DFT results

Formula; Case; Method; Remark; E_vac − E_CBM [eV]
TiPt2S2Se4; sheet, +2% uniaxial strain along a shortest lattice vector; DFT-PBEsol; doubtful; 5.0
Ga1 S1; free-standing 2D crystal; HSE06@PBE; -; 3.2
Ga1 Sb1 Te3; free-standing 2D crystal; rev-vdW-DF2; -; 4.8
Bi2 Te3; free-standing 2D crystal, uniaxial ε = +1% along the shortest lattice translation; HSE06@PBE; -; 4.2